DFT results

Q: What does r2SCAN+rVV10 give for Cs₂TlScBr₆ (R-3)?
A: The Br 4p electron count per atom (filled states) is 5.5 and the centroid of the occupied Br 4p PDOS (E_VBM = 0) is -1.56 eV.

Task: estimate the r²SCAN result for Rb₂La₂IrO₇ (R-3c).
Answer: Rb 4p electron count per atom (filled states) 5.9, centroid of the occupied Rb 4p PDOS (E_VBM = 0) -9.66 eV, La 5d electron count per atom (filled states) 1.2, centroid of the occupied La 5d PDOS (E_VBM = 0) -2.34 eV, La 4f electron count per atom (filled states) 0.2 and centroid of the occupied La 4f PDOS (E_VBM = 0) -1.51 eV

Task: estimate the r2SCAN+rVV10 result for C₁₃H₁₆ClN₅O₃PtS (P-1).
Answer: Pt 5d electron count per atom (filled states) 8.5, centroid of the occupied Pt 5d PDOS (E_VBM = 0) -1.43 eV, C 2p electron count per atom (filled states) 2.8, centroid of the occupied C 2p PDOS (E_VBM = 0) -5.10 eV, O 2p electron count per atom (filled states) 4.5 and centroid of the occupied O 2p PDOS (E_VBM = 0) -3.49 eV

Q: What does r2SCAN+rVV10 give for Pt₃Bi₄ (C2/m)?
A: The Pt 5d electron count per atom (filled states) is 9.1, the DOS-weighted average of E − EF over occupied Pt 5d states is -3.49 eV, the Bi 6s electron count per atom (filled states) is 1.9, the DOS-weighted average of E − EF over occupied Bi 6s states is -11.13 eV, the Bi 6p electron count per atom (filled states) is 3.1 and the DOS-weighted average of E − EF over occupied Bi 6p states is -3.48 eV.

Task: estimate the r²SCAN result for CaAl₃(BO₃)₄ (R32).
Answer: Al 3p electron count per atom (filled states) 0.7, centroid of the occupied Al 3p PDOS (E_VBM = 0) -4.58 eV, B 2p electron count per atom (filled states) 1.0, centroid of the occupied B 2p PDOS (E_VBM = 0) -4.63 eV, O 2p electron count per atom (filled states) 5.0 and centroid of the occupied O 2p PDOS (E_VBM = 0) -2.93 eV

Q: What does r²SCAN give for ErTmO2Se (P21/m)?
A: The Se 4p electron count per atom (filled states) is 4.8 and the centroid of the occupied Se 4p PDOS (E_VBM = 0) is -1.47 eV.

Q: What does r²SCAN give for LiAgCaCl₄ (Imma)?
A: The Ag 4d electron count per atom (filled states) is 9.9, the centroid of the occupied Ag 4d PDOS (E_VBM = 0) is -1.35 eV, the Cl 3p electron count per atom (filled states) is 5.7 and the centroid of the occupied Cl 3p PDOS (E_VBM = 0) is -2.24 eV.

Q: What does r2SCAN+rVV10 give for C₁₇H₁₈Br₂N₂O (C2/c)?
A: The N 2p electron count per atom (filled states) is 3.1, the centroid of the occupied N 2p PDOS (E_VBM = 0) is -4.56 eV, the Br 4p electron count per atom (filled states) is 5.0 and the centroid of the occupied Br 4p PDOS (E_VBM = 0) is -3.01 eV.